First-principles data

low-density amorphous structure of InGaZnO4 at 4.75 grams per cubic centimetre, O atom (bonded to 2 In, 1 Ga and 1 Zn at 1.85 to 2.47 Å), sample 1, generated by quenching, no defect introduced; r²SCAN with semicore states (remark: such values missed their lab check; a learned potential made the glass); ¹⁷O quadrupolar coupling constant C_Q -3.21 MHz